Compound; Space group; Functional; Remark; net spin moment [Bohr magnetons per atom]
Bi(BF4)F2; P-1; r²SCAN+rVV10; -; 0.00
calcium yttrium sulfide CaYS2; I41/amd; r2SCAN; -; 0.00
yttrium scandium arsenide YScAs2; P4/mmm; r2SCAN; -; 0.00
PoO2; Fm-3m; r2SCAN; -; 0.00
yttrium bismuth telluride YBiTe2; Cmcm; vdW-DF-cx; -; 0.00
sodium lanthanum copper antimonide NaLaCu2Sb2; P-3m1; r2SCAN; -; 0.00
Ti4C3N; Pm-3m; r2SCAN; -; 0.00
GaHf2GeTe2; P-4m2; r²SCAN+rVV10; -; 0.00
nickel oxide Ni3O4; Cmmm; r2SCAN; -; 0.00
calcium silver telluride CaAg2Te2; P-3m1; r²SCAN+rVV10; -; 0.00
ordered Ba2Cd0.5Zn0.5As2; I222; r²SCAN+rVV10; -; 0.00
Al2Zr3Te8Cl2; P-3m1; r²SCAN+D4; -; 0.00
Zr3B4N; R-3m; r2SCAN; -; 0.00
barium magnesium scandium fluoride BaMgScF7; Amm2; r2SCAN; -; 0.00
Na2Pb2O3; C2/m; r2SCAN; -; 0.00
LiGaSi2N4; Pc; r²SCAN+rVV10; -; 0.00
BaLaInTe3; C2/m; HSE06; -; 0.00
BaPt2Al2 intermetallic; I4/mmm; r2SCAN; -; 0.00
LiMgHg2 intermetallic; Fm-3m; r2SCAN; -; 0.00
Hg2WTe2O8; C2/c; HSE06; -; 0.00
CsBF4; F-43m; r2SCAN; -; 0.00
beta-Li2SO4; -; r2SCAN; -; 0.00
ZrAu3; Pmmn; r2SCAN; -; 0.00
LiPt2Cu intermetallic; Pmm2; r2SCAN; -; 0.00
YOBr2; C2/m; r²SCAN+rVV10; -; 0.00
Li6TeO6; R-3; r²SCAN+rVV10; -; 0.00
TlGe3TeI5; P3m1; optB86b-vdW; -; 0.00
lithium copper silicide Li7Cu4Si4; P-43m; r2SCAN; -; 0.00
Dy3BiGe3S12; Cc; r2SCAN; 4f moments left out; 0.00
barium strontium zinc nitride BaSrZnN2; P4/mmm; r²SCAN+rVV10; -; 0.00
iridium bismuth arsenide IrBiAs; P21/c; r2SCAN; -; 0.00
ZnCN2; R-3m; r²SCAN+rVV10; -; 0.00